MnFeNi2B4 in Pmm2, pair: Fe Ni / PET-OMATPES scaled to r2SCAN, in a cluster expansion on structures that the potential relaxed and DFT didn't (remark: or higher) / temperature of full disorder by a learned potential's cluster expansion, scaled to DFT 4000 K
CaMg4SnBi2 in R-3m, pair: Bi Sn / PET-MAD scaled to r2SCAN, in a cluster expansion on structures that the potential relaxed and DFT didn't (remark: or higher) / temperature of full disorder by a learned potential's cluster expansion, scaled to DFT 4000 K / share of antisites at 1000 K by a learned potential's cluster expansion, scaled to DFT 3.0 %